[G₀W₀@r2SCAN] K3(B12H12)Cl (R-3m): calculated lowest direct energy gap at the G0W0 level including spin–orbit interaction = 8.14 eV, smallest vertical gap minus band gap by single-shot GW including spin-orbit effects = 0.10 eV
[r²SCAN] monoclinic Al2CrSe4 (C2/m, no. 12): calculated energy band gap = 0.4 eV